First-principles data

RPBE//rev-vdW-DF2 gives atomic I adsorbed on Ni/Si-terminated NiSi(111) precovered with 1.9 (Cp) per nm² (in-plane cell area 1.54 nm²) (remark: the same calculation in rev-vdW-DF2 missed its lab check on clean surfaces) an adsorption energy E_ads (negative = bound) of -2.41 eV.

rev-vdW-DF2 predicts that Si(nPr)Cl3 adsorbed on bare Co(0001) (coverage 1.19 per nm², intact) (remark: the same calculation in r2SCAN+rVV10 missed its lab check; at best metastable, as a reacted form is lower in r2SCAN+rVV10) has an adsorption energy (negative if bound) of -0.67 eV.

rev-vdW-DF2 predicts that adsorbed SiO on Rh(111) (remark: this method missed its lab check) has an adsorption energy E_ads (negative = bound) of -2.89 eV and a ΔE_form with H2O, SiH4 and H2 gases as the energy reference of -1.59 eV.

RPBE-D3//r2SCAN+rVV10 predicts that N2O adsorbed on CH3-terminated Si(111), with one CH3 on each top Si atom (adsorbed as the whole molecule, 0.87 per square nanometre) (remark: not checked against measurements; at best metastable, as a reacted form is lower in r2SCAN+rVV10) has an adsorption energy (negative if bound) of -0.14 eV.